DFT results

crystal, space group, case, functional, result, lab value
HfSiO4, "P21/c, monoclinic", -, HSE06@PBE, computed E_g 4.9 eV, HfSiO4 (amorphous): band gap = 6.0 eV
bct Sn(100), "I4/mmm, tetragonal", 6.0 Å thick, DFT (PBEsol), N(E) within ~0.4 eV of E_F 0.488 states/eV per atom, -